DFT results

Q: What does rev-vdW-DF2 give for the reaction HCO* → CH* + O* on Al/Rh-terminated RhAl(110) (remark: not checked against measurements)?
A: The reaction energy (each species adsorbed separately) is -0.17 eV.